Formula, Space group, System, Method, Surface formation energy [J m⁻²], expt.
ZrNb₁₂N, I4/mmm, (112) surface plane, r2SCAN meta-GGA, 2.30, -
MnCoGe, Ima2, (121) surface plane, r2SCAN meta-GGA, 1.66, -
Mg₂VO₃, I4/mmm, (110) surface plane, r2SCAN meta-GGA, 1.19, -
Cu₄Au₂Be₂Te₃, P4̄m2, (001) surface plane, r2SCAN meta-GGA, 0.43, -
HfZrAl5Si, Pmma, (112) surface, r2SCAN meta-GGA, 1.49, -
HfWRe2N6, Amm2, (120) surface, r2SCAN meta-GGA, 2.52, -
4H-gallium arsenide, P6₃mc, (213̄0) surface plane, r2SCAN+rVV10, 0.86, "GaAs (zinc-blende, F-43m): surface energy 0.86 J/m² ((110) face)"
Zr₃NiAl₂N, Fd3̄m, "(100) surface plane, without spin polarization", r2SCAN meta-GGA, 2.28, -